Calculated properties

We ran r²SCAN+rVV10 on a T-phase (P4mm) PbTiO$_{3}$ (001) layer between two grounded Pt (001) contacts (9 cation planes thick, ending in PbO, fcc Pt strained to fit the film, abrupt single-domain model, at the interface that the polarization points away from) (remark: not checked against measurements) and found that its areal density of contacts between oxygen in the film and platinum in the electrode is 6.6 per nm², its closest O(film)···Pt(electrode) contact is 1.99 Å, its average O(film)–Pt(electrode) contact distance is 1.99 Å, its areal density of contacts between lead in the film and platinum in the electrode is 6.6 per nm², its closest Pb(film)···Pt(electrode) contact is 2.74 Å and its average Pb(film)–Pt(electrode) contact distance is 2.74 Å.
When an N atom (bonded to 2 C and Ta; one of 3 alike) of intact adsorbed Ta(NMe2)5 on bare Si(100) p(2×2) surface with tilted dimers (θ = 0.85 nm⁻²) is calculated with r²SCAN+rVV10 (remark: partly dissociated, with a bond stretched by over 18%; at best metastable, as a reacted form is lower), the shortest N–C bond is 1.45 Å, the length of the longest nitrogen–carbon bond is 1.46 Å, the N–Ta bond length is 1.96 Å and the vertical offset Δz from the highest non-H atom of the pre-adsorption surface is 3.3 Å.